First-principles data

## C₄Cl₃CoO₄Ge (R3), at p = 2 GPa
HSE06+D3(BJ) results
calculated min. direct gap: 4.662 eV